Calculated properties

1. perovskite barium stannate, ε = +1% along [001], all other strain components zero: HSE06@PBE calculated smallest direct gap 2.810 eV; vs measured: unstrained BaSnO3 (cubic perovskite, Pm-3m): smallest direct gap = 3.5 eV (approximate)
2. InGa5PAs5 (Cm): DFT (r2SCAN) calculated smallest direct gap 0.527 eV
3. KLaSn2O6 (P4/mmm, tetragonal), (001) plane strained biaxially by +3%: DFT (r2SCAN) calculated smallest direct gap 2.368 eV
4. tetragonal perovskite BTO, at the lattice parameters of PbTiO3: GW (G₀W₀@PBE) calculated smallest direct gap 4.170 eV; vs measured: unstrained BaTiO3 (tetragonal, P4mm): smallest direct gap = 3.13 eV (single crystal, 298 K, from k^2 extrapolation, optical absorption edge)